compound; case; theory; remark; shortest Pt–Pt bond length [Å]; length of the longest platinum–platinum bond [Å]; bond length between surface Pt and adsorbate F [Å]
pristine platinum (111) substrate; "surface Pt atom (bonded to 9 Pt, and to F of the adsorbate; 0.1 Å above the adsorbate-free surface's top heavy atom) beside the adsorbed product of the step WF6 → WF5* + F*, adsorbed at an areal density of 0.94/nm²"; r2SCAN+rVV10; "the program warned about the relaxation's electronic state; the product may have lower forms"; 2.80; 2.82; 1.94